* Mg12InSn3 (P4/mmm): r2SCAN meta-GGA density of states within about 0.4 eV of the Fermi level 0.322 states/eV per atom
* YMn₈Fe₄ (#139), neutral Fe antisite on the Mn site (14-fold site), supercell of 26 atoms: r2SCAN meta-GGA density of states within about 0.4 eV of the Fermi level 0.968 states/eV per atom, spin polarisation near the Fermi level -46.96 %, net spin moment of the cell 74.16 μB, largest spin moment on one atom 3.775 μB
* ZrTa5Mo6 (C2/m), neutral Mo vacancy (14-fold site), 24-atom cell: r2SCAN meta-GGA (remark: doubtful: the result may have an error that comes from the set-up or the analysis) mean outward shift of the defect site's first shell of neighbours -0.015 Å
* InSb (P3m1), Si substituting for Sb, 1 in 18: GGA-PBEsol (remark: doubtful) substitution energy 0.94 eV
* Mg₄IrPdIn₂ (#187), (11-20) surface plane, 9.2-Å-thick slab: r2SCAN meta-GGA work function 4.06 eV
* Hf₂SSe₃, two-dimensional structure: HSE06 hybrid DFT theoretical widest gap near the Fermi level 1.495 eV, theoretical gap between filled and empty levels 1.495 eV
* PtPd₃Sb (#12): rMS-RPBEl density of states within about 0.4 eV of the Fermi level 0.657 states/eV per atom
* Pd2Si (P-62m), Re substituting for Si (site 2 of 2), 5.56% Re: r2SCAN meta-GGA density of states within about 0.4 eV of the Fermi level 0.250 states/eV per atom
* Cu₃Co (#166): GGA-PBEsol density of states within about 0.4 eV of the Fermi level 1.248 states/eV per atom, spin polarisation near the Fermi level -68.38 %, largest spin moment on one atom 1.307 μB
* Cd₂HgSeTe₂ (#156), neutral Hg monovacancy (site 1 of 2), supercell of 36 atoms: r²SCAN+D3(BJ) (remark: doubtful) net spin moment of the cell 0.290 μB, largest spin moment on one atom 0.060 μB
* Lu₂InF₇ (#65): SevenNet-0 (machine-learned potential) volume 16.6 Å³ per atom
* EuMg₂H₆ (#123), neutral H monovacancy (14-fold site), supercell of 36 atoms: BEEF-vdW largest spin moment on one atom 6.665 μB
* LiAg3Ru2O6 (C2/m), (010) surface, 8.9 Å film: HSE06 hybrid DFT density of states within about 0.2 eV of the Fermi level 0.110 states/eV per atom, spin polarisation near the Fermi level 10.33 %, largest spin moment on one atom 0.959 μB
* magnesium sulphide (MgS) (#186), (10-10) surface plane, 3.5-Å-thick slab: PET-OMat-S (machine-learned potential) surface energy 0.72 J/m²
* KH₂N (#18), (100) surface plane, 9.2-Å-thick slab: HSE06 hybrid DFT electron affinity 1.04 eV
* Ba₃Sr (#63), (001) surface plane, 10.3-Å-thick slab: HSE06 hybrid DFT density of states within about 0.2 eV of the Fermi level 0.998 states/eV per atom